First-principles data

With GGA-PBEsol, we obtain for wurtzite-type AlN with Y substituting 16.7% of the cations in c-axis-oriented columns (stress-free, Al40Y8N48 cell, single domain) (remark: not checked against measurements) a piezoelectric constant e33 of 1.82 C/m², a piezoelectric constant e31 of -0.71 C/m², a piezoelectric constant e15 of -0.41 C/m² and a piezoelectric constant e31,f of a clamped film of -1.40 C/m².
With r²SCAN, we obtain for ZrO2 (polar orthorhombic Pca2₁) doped with Zn on 3.12% of the cation sublattice and charge-balanced by vacancies on 1.56% of O sites ((111) film at +2% biaxial strain, one quasi-random Zr31ZnO63 cell, single domain, axis 1 the long one and 3 along the polarization as counted from fluorite) (remark: not checked against measurements) a piezoelectric constant e33 of -1.26 C/m², a piezoelectric constant e31 of -2.79 C/m², a piezoelectric constant e32 of -2.13 C/m², a piezoelectric constant e15 of -0.40 C/m² and a piezoelectric constant e24 of 0.71 C/m².
With HSE, we obtain for wurtzite AlN with Mg on 6.25% of the cation sites and compensating vacancies on 2.08% of the N sites (stress-free, one quasi-random Al45Mg3N47 cell, single domain) (remark: not checked against measurements) a piezoelectric constant e33 of 1.62 C/m², a piezoelectric constant e31 of -0.57 C/m², a piezoelectric constant e15 of -0.34 C/m² and a piezoelectric constant e31,f of a clamped film of -1.09 C/m².
With r2SCAN+rVV10, we obtain for polar orthorhombic (Pca21) HfO2 with Al on 6.25% of the cation sites and Ta on 6.25% of the cation sites (stress-free, one quasi-random Hf28Al2Ta2O64 cell, single domain, axis 1 the long one and 3 along the polarization as counted from fluorite) (remark: not checked against measurements) a piezoelectric constant e33 of -1.57 C/m², a piezoelectric constant e31 of -2.39 C/m², a piezoelectric constant e32 of -1.68 C/m², a piezoelectric constant e15 of -0.41 C/m² and a piezoelectric constant e24 of 0.67 C/m².
With GGA-PBEsol, we obtain for HfO2 (polar orthorhombic Pca2₁) doped with Gd on 12.5% of the cation sublattice and charge-balanced by vacancies on 3.12% of O sites (stress-free, one quasi-random Hf28Gd4O62 cell, single domain, axis 1 the long one and 3 along the polarization as counted from fluorite) (remark: not checked against measurements) a piezoelectric constant e33 of -0.71 C/m², a piezoelectric constant e31 of -0.08 C/m², a piezoelectric constant e32 of -1.02 C/m², a piezoelectric constant e15 of 0.25 C/m² and a piezoelectric constant e24 of 0.69 C/m².
With r²SCAN, we obtain for ZrO2 (polar orthorhombic Pca2₁) doped with Gd on 12.5% of the cation sublattice and charge-balanced by vacancies on 3.12% of O sites ((001) film at 0% biaxial strain, one quasi-random Zr28Gd4O62 cell, single domain, axis 1 the long one and 3 along the polarization as counted from fluorite) (remark: not checked against measurements; a more distorted form of the stress-free polar phase is lower) a piezoelectric constant e33 of -0.90 C/m², a piezoelectric constant e31 of -0.55 C/m², a piezoelectric constant e32 of -1.12 C/m², a piezoelectric constant e15 of -0.02 C/m² and a piezoelectric constant e24 of 0.81 C/m².
With GGA-PBEsol, we obtain for wurtzite GaN with Zn on 16.7% of the cation sites and Ti on 16.7% of the cation sites ((0001) film at 0% biaxial strain, one quasi-random Ga32Zn8Ti8N48 cell, single domain) (remark: not checked against measurements) a piezoelectric constant e33 of 0.96 C/m², a piezoelectric constant e31 of -0.42 C/m², a piezoelectric constant e15 of -0.22 C/m² and a piezoelectric constant e31,f of a clamped film of -0.77 C/m².
With DFT-LDA, we obtain for ZrO2 (polar orthorhombic Pca2₁) doped with Be on 3.12% of the cation sublattice and charge-balanced by vacancies on 1.56% of O sites ((111) film at +2% biaxial strain, one quasi-random Zr31BeO63 cell, single domain, axis 1 the long one and 3 along the polarization as counted from fluorite) (remark: not checked against measurements) a piezoelectric constant e33 of -2.16 C/m², a piezoelectric constant e31 of -1.46 C/m², a piezoelectric constant e32 of -2.00 C/m², a piezoelectric constant e15 of 0.02 C/m² and a piezoelectric constant e24 of 0.86 C/m².
Calculations on wurtzite AlN alloyed with Zn and Mo at 12.5% and 4.17% of the cation sites, respectively (stress-free, one quasi-random Al40Zn6Mo2N48 cell, single domain) with HSE (remark: not checked against measurements) yield a piezoelectric constant e33 of 1.53 C/m², a piezoelectric constant e31 of -0.54 C/m², a piezoelectric constant e15 of -0.27 C/m² and a piezoelectric constant e31,f of a clamped film of -1.06 C/m².
Calculations on polar orthorhombic (Pca21) Hf0.5Zr0.5O2 with Sc on 6.25% of the cation sites, compensating vacancies on 1.56% of the O sites and uncompensated vacancies on 1.56% of the O sites (stress-free, one quasi-random Hf15Zr15Sc2O62 cell, single domain, axis 1 the long one and 3 along the polarization as counted from fluorite) with DFT-LDA (remark: not checked against measurements) yield a piezoelectric constant e33 of -1.64 C/m², a piezoelectric constant e31 of -1.01 C/m², a piezoelectric constant e32 of -1.43 C/m², a piezoelectric constant e15 of -0.13 C/m² and a piezoelectric constant e24 of 0.67 C/m².
Calculations on BeO (wurtzite), Zn content 16.7% of cation sites (stress-free, one quasi-random Be40Zn8O48 cell, single domain) with GGA-PBEsol (remark: not checked against measurements) yield a piezoelectric constant e33 of 0.52 C/m², a piezoelectric constant e31 of -0.31 C/m², a piezoelectric constant e15 of -0.16 C/m² and a piezoelectric constant e31,f of a clamped film of -0.45 C/m².
With r2SCAN+rVV10, we obtain for Y,Ta-codoped polar orthorhombic ZrO2 (Pca2₁) with 3.12% Y and 3.12% Ta on the cation sites (stress-free, one quasi-random Zr30YTaO64 cell, single domain, axis 1 the long one and 3 along the polarization as counted from fluorite) (remark: not checked against measurements) a piezoelectric constant e33 of -1.69 C/m², a piezoelectric constant e31 of -1.77 C/m², a piezoelectric constant e32 of -1.90 C/m², a piezoelectric constant e15 of -0.26 C/m² and a piezoelectric constant e24 of 0.74 C/m².
Calculations on polar orthorhombic (Pca21) ZrO2 with In on 6.25% of the cation sites and compensating vacancies on 1.56% of the O sites ((111) film at +2% biaxial strain, one quasi-random Zr30In2O63 cell, single domain, axis 1 the long one and 3 along the polarization as counted from fluorite) with GGA-PBEsol (remark: not checked against measurements) yield a piezoelectric constant e33 of -1.35 C/m², a piezoelectric constant e31 of -2.19 C/m², a piezoelectric constant e32 of -1.85 C/m², a piezoelectric constant e15 of -0.31 C/m² and a piezoelectric constant e24 of 0.73 C/m².
With r2SCAN+rVV10, we obtain for O-deficient orthorhombic Pca2_1 Hf0.25Zr0.75O2 with uncompensated vacancies on 6.25% of the O sites (stress-free, one quasi-random Zr24Hf8O60 cell, single domain, axis 1 the long one and 3 along the polarization as counted from fluorite) (remark: not checked against measurements) a piezoelectric constant e33 of -2.17 C/m², a piezoelectric constant e31 of -1.37 C/m², a piezoelectric constant e32 of -1.73 C/m², a piezoelectric constant e15 of -0.21 C/m² and a piezoelectric constant e24 of 0.63 C/m².
With r2SCAN+rVV10, we obtain for polar orthorhombic HfO2 (space group 29) with a cation-site Ti fraction of 6.25% ((111) film at +2% biaxial strain, one quasi-random Hf30Ti2O64 cell, single domain, axis 1 the long one and 3 along the polarization as counted from fluorite) (remark: not checked against measurements) a piezoelectric constant e33 of -1.91 C/m², a piezoelectric constant e31 of -3.57 C/m², a piezoelectric constant e32 of -2.19 C/m², a piezoelectric constant e15 of -0.68 C/m² and a piezoelectric constant e24 of 0.53 C/m².
Calculations on wurtzite GaN alloyed with Sr and Sn at 4.17% and 4.17% of the cation sites, respectively (stress-free, one quasi-random Ga44Sr2Sn2N48 cell, single domain) with GGA-PBEsol (remark: not checked against measurements) yield a piezoelectric constant e33 of 0.80 C/m², a piezoelectric constant e31 of -0.42 C/m², a piezoelectric constant e15 of -0.32 C/m² and a piezoelectric constant e31,f of a clamped film of -0.65 C/m².